DFT results

At the HSE06 hybrid DFT level, AgSc5S8 (F-43m) shows a high-frequency dielectric constant of 5.98, a RI of 2.45, a birefringence Δn of 0.000, a sub-gap reflectivity R of 0.176 and a high-frequency polarizability α∞ of 46.0 Å³ per formula unit. At the HSE06 hybrid DFT level, CuMnGaSe3 (Cm) shows a high-frequency dielectric constant of 6.85, a RI of 2.62, a birefringence Δn of 0.033, a sub-gap reflectivity R of 0.200 and a high-frequency polarizability α∞ of 21.6 Å³ per formula unit. At the r2SCAN+U and HSE06 level, BaTi3(BO3)4 (C2) shows a high-frequency dielectric constant of 3.86, an ε_ion of 10.7, a RI of 1.96, a birefringence Δn of 0.090, a sub-gap reflectivity R of 0.106 and a high-frequency polarizability α∞ of 25.3 Å³ per formula unit. At the HSE06 hybrid DFT level, MgCd2ZnTe4 (I-4) shows a high-frequency dielectric constant of 6.51, a RI of 2.55, a birefringence Δn of 0.014, a sub-gap reflectivity R of 0.191 and a high-frequency polarizability α∞ of 40.2 Å³ per formula unit. According to HSE06 hybrid DFT, Li2Nb4O11 (C2/m) has a high-frequency dielectric constant of 3.62, a RI of 1.90, a birefringence Δn of 0.222, a sub-gap reflectivity R of 0.097 and a high-frequency polarizability α∞ of 25.8 Å³ per formula unit. At the HSE06 hybrid DFT level, LiRhF6 (R-3) shows a high-frequency dielectric constant of 2.78, a RI of 1.67, a birefringence Δn of 0.004, a sub-gap reflectivity R of 0.063 and a high-frequency polarizability α∞ of 8.53 Å³ per formula unit. According to PBEsol+U, MgNiP2O7 (C2) has a high-frequency dielectric constant of 3.10, an ε_ion of 5.78, a RI of 1.76, a birefringence Δn of 0.028, a sub-gap reflectivity R of 0.076 and a high-frequency polarizability α∞ of 11.5 Å³ per formula unit. At the r2SCAN+U and HSE06 level, Ca2MnVO7 (Cm) shows a high-frequency dielectric constant of 3.48, an ε_ion of 6.36, a RI of 1.86, a birefringence Δn of 0.081, a sub-gap reflectivity R of 0.091 and a high-frequency polarizability α∞ of 17.2 Å³ per formula unit.